{"compound": "monoclinic ZrO2", "space_group": "P2_1/c", "system": "technetium atom occupying a zirconium lattice site, net spin moment: 2 μB for charge +1, 3 μB for charge 0", "method": "HISS", "remark": "the host also self-traps holes; such barriers missed their lab check, and real ones can be far lower", "Marcus hole-capture barrier, q = 0 [eV]": 0.05}
{"compound": "rutile GeO2", "space_group": "P42/mnm", "system": "Hg on Ge's site, net spin 2 μB at charge 0 and 1 μB at charge -1", "method": "r2SCAN meta-GGA", "remark": "such barriers missed their lab check, and real ones can be far lower", "Marcus electron-capture barrier, q = 0 [eV]": 0.18, "Eb,p (classical, CC diagram, q = -1 before capture) [eV]": 0.03, "Marcus hole-capture barrier, q = -1 [eV]": 0.03}
{"compound": "Si2N2O", "space_group": "Cmc21", "system": "Bi on Si's site, net spin 1 μB at charge 0 and 0 μB at charge -1", "method": "DD-r2SCAN", "remark": "such barriers missed their lab check, and real ones can be far lower", "Marcus hole-capture barrier, q = -1 [eV]": 0.99}
{"compound": "Si", "system": "nitrogen-tin pair (N_{i}–Sn_{Si}), net spin moment: 0 μB for charge +1, 1 μB for charge 0", "method": "DD-r2SCAN", "remark": "such barriers missed their lab check, and real ones can be far lower", "Marcus electron-capture barrier, q = +1 [eV]": 0.54, "Eb,p (classical, CC diagram, q = 0 before capture) [eV]": 0.64, "Marcus hole-capture barrier, q = 0 [eV]": 0.47}
{"compound": "β-Ga2O3", "system": "vacancy-hafnium pair (v_{Ga}–Hf_{Ga}), first Ga site 4-coordinate by O, mean 1.84 Å, second Ga site 4-coordinate by O, mean 1.84 Å, spin-only moments 1 μB (charge -1) and 0 μB (charge -2), charge -2 in a higher-lying local minimum", "method": "HISS", "remark": "it has rearranged away from the named sites; one charge is never the lowest (negative U); the host also self-traps holes; such barriers missed their lab check, and real ones can be far lower", "Marcus hole-capture barrier, q = -2 [eV]": 0.37}
{"compound": "HfZrO4", "space_group": "Pc", "system": "Mg on Hf's site next to interstitial H, net spin 1 μB at charge 0 and 0 μB at charge -1, in a metastable form at charge 0", "method": "DD-r2SCAN", "remark": "one charge is never the lowest (negative U); from an extrapolated curve; such barriers missed their lab check, and real ones can be far lower", "Marcus electron-capture barrier, q = 0 [eV]": 2.32}
{"compound": "zinc-blende SiGe", "system": "hydrogen-carbon pair (H_{i}–C_{Si}), chemically ordered alloy, total spin moment of 0 μ_B in the +1 charge state and 1 μ_B in the 0 charge state", "method": "r2SCAN meta-GGA", "remark": "the same atoms are lower as another defect; other motions may carry the capture; one charge would lose its carrier to a band; such barriers missed their lab check, and real ones can be far lower", "Marcus electron-capture barrier, q = +1 [eV]": 1.56}
{"compound": "baddeleyite-type HfO2", "system": "hydrogen-titanium pair (H_{i}–Ti_{Hf}), net spin moment: 1 μB for charge -2, 2 μB for charge -3", "method": "HSE06 hybrid DFT", "remark": "the pair isn't bound at some charges; from an extrapolated curve; such barriers missed their lab check, and real ones can be far lower", "Marcus electron-capture barrier, q = -2 [eV]": 0.14}
{"compound": "bixbyite In2O3", "system": "ruthenium atom occupying an indium lattice site, In site type: 6 × O at mean 2.18 Å, spin polarization 2 μB at q = +1 and 1 μB at q = 0", "method": "HISS", "remark": "the carrier changes its orbital on the way; a real capture probably passes through an excited state; the host also self-traps holes; such barriers missed their lab check, and real ones can be far lower", "Marcus hole-capture barrier, q = 0 [eV]": 1.09}
{"compound": "corundum (Al2O3)", "system": "platinum atom occupying an aluminum lattice site, net spin moment: 0 μB for charge +1, 1 μB for charge 0", "method": "HSE06 hybrid DFT", "remark": "such barriers missed their lab check, and real ones can be far lower", "Marcus electron-capture barrier, q = +1 [eV]": 0.87, "Eb,p (classical, CC diagram, q = 0 before capture) [eV]": 1.22, "Marcus hole-capture barrier, q = 0 [eV]": 0.92}
{"compound": "GaP", "system": "palladium atom occupying a gallium lattice site, net spin moment: 3 μB for charge 0, 2 μB for charge -1", "method": "r2SCAN meta-GGA", "remark": "the spin is unsure; such barriers missed their lab check, and real ones can be far lower", "Marcus electron-capture barrier, q = 0 [eV]": 1.69, "Marcus hole-capture barrier, q = -1 [eV]": 0.31}
{"compound": "cubic BAs", "space_group": "F-43m", "system": "arsenic antisite on the boron site, net spin moment: 1 μB for charge +1, 0 μB for charge 0", "method": "DD-r2SCAN", "remark": "such barriers missed their lab check, and real ones can be far lower", "Marcus electron-capture barrier, q = +1 [eV]": 1.26}